Computed values

TASK on r²SCAN+rVV10 geometries run on 2H-MoTe₂ (P63/mmc) with a substitutional Ru_Mo density of 5.4×10²⁰ cm⁻³ (4.17% of the Mo sublattice), bulk van der Waals crystal, ordered neutral dopants, lattice fixed at undoped-host r2SCAN+rVV10 values, mm2 (C2v) site, without spin-orbit coupling (remark: not checked against measurements; another form is close in energy, and other methods may prefer it; other states lie between the host-like edges) finished: calculated ΔEg on doping (host-like band edges) = 0.032 eV
RPBE on r²SCAN geometries run on Li atom occupying an Zr site in amorphous ZrB₂, unweighted average over sites (remark: not checked against measurements; a learned potential made the glass; sites were chosen for an easy hop of the host's atom) finished: binding energy to a neighboring Zr vacancy (positive = attractive) = 0.09 eV, energy barrier for hopping into an adjacent Zr vacancy = 0.26 eV, ΔEa vs Zr self-diffusion, vacancy hop (barrier difference − binding) = -1.16 eV
r²SCAN+rVV10//rev-vdW-DF2 run on RuCl₂(CO)₃* on Al-terminated RuAl(100) precovered by CH₃* at 5.6 nm⁻², 1.07 nm² surface supercell (remark: the same calculation in rev-vdW-DF2 missed its lab check on clean surfaces; the layer rearranges into a higher form than its reference, and a lower one may exist) finished: ΔE_ads (negative for stable adsorption) = -2.97 eV
harmonic transition-state theory on rev-vdW-DF2 run on reaction Al(CH3)3* → Al(CH3)2* + CH3* on Rh(211) precovered with 1.7 hfac per nm², 1.78 nm² cell, hfac: hexafluoroacetylacetonate (remark: this method missed its lab check on clean surfaces' barriers; the layer rearranges into a higher form than its reference, and a lower one may exist; an adsorbed state may be short-lived; it may split as it lands; the layer has a lower arrangement that the search missed; the search may have missed a lower arrangement of the layer; may be too fast, as any rise to the separated fragments isn't counted) finished: log10 of the forward rate constant in s⁻¹ at 200 °C = 7.8, log10 of the forward rate constant in s⁻¹ at 300 °C = 8.8, log10 of the forward rate constant in s⁻¹ at 400 °C = 9.4
optB88-vdW//rev-vdW-DF2 run on reaction Pt(CH₂CHCH₂)* + H* → Pt* + CH₃CHCH₂* on Pt(111) (remark: this method puts whole depositions too far uphill) finished: reaction energy E_rxn, non-interacting separate adsorbates = 0.41 eV
PBE0-D3(BJ)//ωB97X-D3(BJ) run on product complex of the gas-phase ligand exchange Ni(acac)2 + AlH(CH3)2 → NiH(acac) + Al(acac)(CH3)2, triplet; acac: acetylacetonate (remark: not checked against measurements; a ground state's spin is unsure) finished: enthalpy at 298 K with respect to the infinitely separated reactants = -149.5 kJ mol⁻¹
transition-state theory on rev-vdW-DF2 with r²SCAN+rVV10's prefactor run on Pd/1T-PtS₂ monolayer (single adatom) (remark: the same calculation in r2SCAN+rVV10 missed its lab check on barriers; only a scale, as the barrier is under 3 kT) finished: hop frequency per pathway in the easiest direction at 25 °C = 7.3e+10 s⁻¹, hop frequency per pathway in the easiest direction at 100 °C = 1.2e+11 s⁻¹, hop frequency per pathway in the easiest direction at 250 °C = 2.2e+11 s⁻¹, hop frequency per pathway in the easiest direction at 400 °C = 3e+11 s⁻¹
RPBE//rev-vdW-DF2 run on CH2C adsorbed on Al/Cu-terminated η2-CuAl(001) (axes b < c < a) (remark: the same calculation in rev-vdW-DF2 missed its lab check) finished: E_form using CH₄ gas and H₂ gas as references = 3.27 eV
harmonic transition-state theory on rev-vdW-DF2 run on the reaction Ru(C6H6)(chd)* + O* → Ru(cyclo[CCHCHCHCHCH])(chd)* + OH* on Ru(10-15) precovered with 5.9 O per nm², 1.69 nm² cell, chd: 1,3-cyclohexadiene (remark: this method missed its lab check on clean surfaces' barriers; the layer rearranges into a higher form than its reference, and a lower one may exist; an adsorbate's ring lies on the surface, and has nearly left its metal; the search may have missed a lower arrangement of the layer; may be too fast, as any rise to the separated fragments isn't counted) finished: log10(kf/s⁻¹) at 200 °C, per site at unit coverages = 1.1, log10(kf/s⁻¹) at 300 °C, per site at unit coverages = 3.2, log10(kf/s⁻¹) at 400 °C, per site at unit coverages = 4.7
ωB97M-V//ωB97X-D3(BJ) run on gas-phase dissociative ionization e⁻ + AsMe2(SiMe3) → AsMe(SiMe3) + CH3⁺ + 2 e⁻ (remark: not checked against measurements) finished: Eth (thermochemical, 0 K) = 12.41 eV
r²SCAN run on BN (P6₃mc), cleavage along the (101̄0) plane, hexagonal wurtzite, split between atomic layers originally 1.47 Å apart, B and N in both surface layers finished: decohesion stress at 1.05 Å opening without atomic relaxation = 38.6 GPa, decohesion stress at 1.4 Å opening without atomic relaxation = 17.9 GPa, decohesion stress at 1.9 Å opening without atomic relaxation = 6.53 GPa, decohesion stress at 2.6 Å opening without atomic relaxation = 2.10 GPa, decohesion stress at 3.6 Å opening without atomic relaxation = 0.52 GPa
harmonic transition-state theory on r²SCAN+rVV10//rev-vdW-DF2 run on reaction Co(acac)3* → Co(acac)2* + acac* on Co/Si-terminated CoSi2(110), acac: acetylacetonate (remark: the same calculation in rev-vdW-DF2 missed its lab check on barriers; DFT didn't follow the whole path) finished: log10 of the forward rate constant in s⁻¹ at 200 °C = 7.8, log10 of the forward rate constant in s⁻¹ at 300 °C = 8.9, log10 of the forward rate constant in s⁻¹ at 400 °C = 9.7, log10 of the backward rate constant in site⁻¹ s⁻¹ at 300 °C and unit coverages = -8.9, log₁₀ of the surface reaction probability per collision from the gas phase at 300 °C = 0.0